Simulation summary

ZnMn$_3$Ca$_4$ [Pmm2] (at 1.5 GPa) was studied in r2SCAN meta-GGA, where its volume equals 26.3 Å³/atom.

MnPtCo3Ni3 [Amm2] (+1% biaxial strain in the (010) plane) was studied in SevenNet-l3i5 (machine-learned potential), where its volume equals 11.8 Å³/atom.

Within optB88-vdW+U, C8H12Cl4N4O2V2 [P-1] (at 0.5 GPa) is found to have a net moment of 0.06 μB/atom.

Within DFT (PBEsol), TiMoNi2Al4 [Pmm2] is found to have a lowest optical phonon at the zone centre (negative if imaginary) of 39.78 cm⁻¹.

Within sX-LDA, RhSbS [Pmn2$_1$] is found to have a theoretical band gap of 0.29 eV.

Nb7Ge [Pm-3] was studied in MS-PBEl, where its energy of formation equals -0.17 eV/atom.

V3IrGaTe8 [R3m] was studied in HSE06 hybrid DFT, where its net moment equals 0.20 μB/atom.

In$_8$P$_7$As [Fmm2] was studied in MACE-MPA-0+D3(BJ) (machine-learned potential), where its bulk modulus equals 70 GPa.